Calculated properties

an O vacancy near the interface of orthorhombic HfO2(100) on amorphous SiO2, 5.0 Å into the amorphous SiO2 from interface 1, total charge 0, reaction: Si-Si + H2 → Si-H + H-Si / r²SCAN (remark: one path at one site in one model; may include a change elsewhere in the stack; not checked against measurements) / relative energy of the initial state (zero: separated neutral site and H2 gas molecule) 0.00 eV / energy of the transition state with respect to the neutral site plus free H2 2.01 eV / FS energy referenced to the separated reactants, neutral site and gas-phase H2 -0.82 eV